First-principles data

At the MS-B86bl level, a (001)-oriented surface of PtBiS (#198) (12.6 Å film) shows a work function of 4.41 eV. At the DFT-LDA level, a film with its surfaces parallel to the (010) planes of Sc3Ta2NbC6 (about 14 Å thick ({11-20} on the underlying hexagonal axes)) shows a work function of 3.80 eV. At the DFT-LDA level, a (100)-oriented surface of Sc2ZrIn (#119) (4.3 Å film) shows a work function of 2.73 eV. According to GGA-PBEsol, a (11-20)-oriented surface of SrCaRhGa (#160) (6.4 Å film) has a work function of 3.14 eV. According to r2SCAN meta-GGA, a (110)-oriented surface of half-Heusler YbPtSb (4.6 Å film) has a work function of 3.29 eV. According to rVV10, a 2D slab of ytterbium oxybromide (#129) (2 layers) has a work function of 6.92 eV. At the HSE06 hybrid DFT level, a (100)-oriented surface of Sn2SbSe4 (#43) (10.4 Å film) (remark: doubtful: the k-mesh, or the interpolation on it, may be too coarse) shows a work function of 5.30 eV. According to r2SCAN+SOC, a (100)-oriented surface of La3Al2Sn2 (#71) (11.0 Å film) has a work function of 3.51 eV. At the DFT-LDA level, a (010)-oriented surface of SnSi3CGe3 (#38) (20.6 Å film) shows a work function of 4.77 eV. According to GGA-PBEsol, a (100)-oriented surface of WAg (#67) (9.4 Å film) has a work function of 4.24 eV. According to r2SCAN+rVV10, a (100)-oriented surface of CaNiAsN (#129) (7.3 Å film) has a work function of 3.21 eV. At the r2SCAN meta-GGA level, a (110)-oriented surface of Y2PdAg (#123) (5.0 Å film) shows a work function of 3.03 eV. At the HSE06 hybrid DFT level, the (110) surface of RuPt2Ni2Al5 (P4mm) (4.2 Å film) shows a work function of 4.96 eV. At the HSE06 hybrid DFT level, a (11-20)-oriented surface of SrLaIn (#194) (11.2 Å film) (remark: doubtful: the k-mesh, or the interpolation on it, may be too coarse) shows a work function of 3.25 eV. At the vdW-DF3-opt2 level, a (110)-oriented surface of Sc3ZnAl2 (#123) (7.0 Å film) (remark: doubtful: the cells may differ in a second way, such as a distortion that only some of them made, so their differences needn't come from the stated change) shows a work function of 4.11 eV. At the HISS level, a (100)-oriented surface of Mg6CuZn (#139) (4.4 Å film) (remark: doubtful) shows a work function of 3.60 eV. According to r2SCAN meta-GGA, a (100)-oriented surface of SrNi2Si2N (#139) (5.7 Å film) has a work function of 3.66 eV. At the r2SCAN+D3(BJ)-ATM+SOC level, a (001)-oriented surface of Zr2Pd2Au (#63) (9.7 Å film) shows a work function of 4.02 eV. At the HISS level, a (100)-oriented surface of TiIn3 (#139) (6.2 Å film) shows a work function of 4.26 eV. At the r2SCAN meta-GGA level, a (11-20)-oriented surface of Co5Pd (#164) (7.6 Å film) shows a work function of 4.43 eV. According to HSE06 hybrid DFT, the (101) surface of Sc5PtAu4 (P4/mmm) (13.2 Å film) has a work function of 3.53 eV. According to GGA-PBEsol, a film with its surfaces parallel to the (110) planes of TaNbCrRu (about 11 Å thick, with Ti for the outermost Cr) has a work function of 4.52 eV. At the r2SCAN+SOC level, the (110) surface of fluorite-type PtSn2 (Fm-3m) (11.4 Å film) shows a work function of 4.57 eV. At the HSE06 hybrid DFT level, the (001) surface of Nb6Mo5Ru (Immm) (20.3 Å film) shows a work function of 4.57 eV.